DFT results

O interstitial at the asymmetric 86° (8 -9 1 5)/(4 -3 -1 -15) grain boundary in hcp Ru, ML-potential energy ranking 58 of 143 (1 = lowest energy), solute loading 0.97 atoms per nm² | DFT (r2SCAN) | nearest-neighbour O–Ru spacing (minimum): 1.94 Å | Bader charge of the O solute: -0.99 e | O solute Voronoi volume: 11.3 Å3